Simulation summary

The reaction C2H5O* + H2 → EtOH + H* at a full inhibitor layer of ethanol (bound by EtOH + OH* → C2H5O* + H2O; 5.4 per nm²) on amorphous Al2O3 with 7.2 OH/nm² (1.11 nm² cell) was studied in r2SCAN+rVV10 (remark: one patch of a glass that a learned potential made; the reference surface relaxed to a lower form; the slab has a lower form), where its length of the new H-Al bond in the product equals 1.69 Å.
Within r2SCAN+rVV10, the reaction H2(g) → H* + H* (dissociative adsorption; H goes to the Al adatom and H to the N rest atom) at an adatom and the nearest rest atom (bare Al and bare N) on Al-adatom-stabilized clean AlN(000-1)-(2×2) surface (1.00 nm² cell) is found to have a length of the new H-Al bond in the product of 1.58 Å and a length of the new H-N bond in the product of 1.02 Å.